Computed values

When Al(CH₃)₃ on Rh(111) in the presence of preadsorbed acac (1.3 ligands/nm²) (1.57 nm² cell, acac: acetylacetonate) is calculated with optB88-vdW//rev-vdW-DF2 (remark: the same calculation in rev-vdW-DF2 missed its lab check on clean surfaces; the clean surface's cell may differ in width), the change in E_ads with respect to the pristine surface (positive = less strongly bound) is 0.02 eV.